Calculated properties

r2SCAN meta-GGA run on LiDy6S8 (Fm-3m) finished: crystal density = 6.27 g/cc, E_hull (compound itself excluded from the hull) = 12 meV per atom, DOS(EF) = 0.16 per eV per atom
r2SCAN meta-GGA run on Tl2HgSiSe4 (I-42m) finished: modulus of rigidity = 11 GPa, Young's modulus (Y) = 30 GPa
HSE06+D3 run on As4S5 (P21/m) finished: computed minimum direct band gap = 2.74 eV, crystal density = 3.58 g/cc, E_hull (compound itself excluded from the hull) = 16 meV per atom [experiment: density = 3.41 g/cm³ (uzonite, from X-ray cell)]
r2SCAN meta-GGA run on MnCo5 (Cmmm) finished: computed energy band gap = 0.0 eV
r2SCAN+U run on Ti3O5 (C2/m) finished: modulus of rigidity = 58 GPa, Young's modulus (Y) = 153 GPa
r2SCAN meta-GGA run on Cd2Sn2AsP3 (C2) finished: heat of formation = -0.2 eV atom⁻¹
r2SCAN meta-GGA run on Li2PbSiO4 (I-42m) finished: crystal density = 5.66 g/cc, E_hull (compound itself excluded from the hull) = 40 meV per atom, E_coh per atom = 5.07 eV atom⁻¹
r2SCAN meta-GGA run on RbLiMoO4(10-10) surface (P63) finished: ionisation energy = 6.1 eV
AMSET (on r2SCAN's bands) run on MgHgSn2P4 (I-4) finished: electron mobility in the cell = 1351.8 cm²/Vs, hole mobility in the cell = 72.7 cm²/Vs
r2SCAN meta-GGA run on Sc3Tc (P63/mmc) finished: computed energy band gap = 0.0 eV
r2SCAN meta-GGA run on In3AlN4(31-3) surface (Cm) finished: surface energy per unit area = 1.6 J m-2
r2SCAN meta-GGA run on B11 TiAu(110) surface finished: work function Φ = 4.6 eV
r2SCAN+U run on Li2CeMnO4 (I-4m2) (remark: not an altermagnet) finished: maximum spin polarization of the current over all directions = 0.00 %, max. AM spin splitting = 0.00 eV, average altermagnetic (AM) splitting of opposite-spin bands = 0.000 eV
HSE06 hybrid DFT run on AgMg2AlSe4 (Pmn21) finished: computed minimum direct band gap = 3.05 eV
r2SCAN meta-GGA run on Mn3Ni9Ga4 (P4/mmm) finished: computed energy band gap = 0.0 eV
r2SCAN meta-GGA run on VFe4Co (P4/mmm) finished: K0 = 166 GPa
G0W0@r2SCAN run on scheelite-type CaMoO4 (I41/a) finished: computed Eg,dir − Eg (G0W0, no excitonic effects) = 0.00 eV
HSE06 hybrid DFT run on Ba4FeNbO8 (Cmmm) finished: computed energy band gap = 3.0 eV
r2SCAN meta-GGA run on La4Ni3Sn4 (R3) finished: crystal density = 7.27 g/cc, E_hull (compound itself excluded from the hull) = 187 meV per atom, E_coh per atom = 4.40 eV atom⁻¹, DOS(EF) = 0.70 per eV per atom
r2SCAN meta-GGA run on Mg2SeS (R3m) finished: K0 = 54 GPa
r2SCAN meta-GGA run on Gd3As2Te (P-3m1) finished: heat of formation = -1.8 eV atom⁻¹
r2SCAN meta-GGA run on CaRhBi2(001) surface (P4/nmm) finished: surface energy per unit area = 0.6 J m-2
r2SCAN+DMFT at 600 K with a fixed double counting, paramagnetic run on Ti2NbSi (P42/n), double counting: fixed, bands: r2scan, kelvin: 600 finished: DMFT gap in the paramagnetic phase = 0.0 eV, effective mass enhancement from dynamical mean-field theory = 1.10, DMFT electronic specific heat coefficient per formula unit = 7.7 mJ/(mol K²), largest persistent on-site moment along one axis in the paramagnetic DMFT solution = 0.10 μ_B, highest DMFT-calculated instantaneous local moment along the quantization axis = 1.74 μ_B
derived from ABINIT (r2SCAN) and from the RPA on formation and cohesion (on r2SCAN's orbitals) run on chalcopyrite CuGaS2 (I-42d) finished: RPA formation energy minus that of the density functional = -0.03 eV atom⁻¹
r2SCAN+rVV10 run on NdPt2In7(118) surface (I4/mmm) finished: work function Φ = 4.0 eV
the RPA on formation and cohesion (on r2SCAN's orbitals) run on alpha-quartz SiO2 (P3221) finished: E_coh (RPA) = 6.18 eV atom⁻¹, compound formation energy from RPA total energies = -3.06 eV atom⁻¹ [experiment: cohesive energy = 434 kcal/mol, or 6.27 eV per atom (quartz), formation enthalpy = -910.94 kJ/mol (alpha quartz)]
r2SCAN meta-GGA run on K2NaH2IO6·4H2O (P-1) finished: computed energy band gap = 3.5 eV
r2SCAN meta-GGA run on Nd5Hf3N8 (R-3m) finished: modulus of rigidity = 127 GPa, Young's modulus (Y) = 312 GPa
r2SCAN+DMFT at 600 K with a fixed double counting, paramagnetic run on TiNi (I4/mmm) finished: DMFT gap in the paramagnetic phase = 0.0 eV, highest DMFT-calculated instantaneous local moment along the quantization axis = 1.69 μ_B, largest persistent on-site moment along one axis in the paramagnetic DMFT solution = 0.68 μ_B [experiment: TiNi (phase not stated): band gap = 0 eV (metallic, no gap)]
HSE06 hybrid DFT run on Ga2SiSe (I-42d) finished: computed energy band gap = 1.8 eV
r2SCAN meta-GGA run on Ta2AuAl3 (P63/mmc) finished: DOS asymmetry about the Fermi level (excess of states just below over just above) = 38.8 %, smaller of the densities of states just below and just above the Fermi level = 0.15 per eV per atom
r2SCAN meta-GGA run on Ti2GaC MAX phase(10-10) surface finished: surface energy per unit area = 2.0 J m-2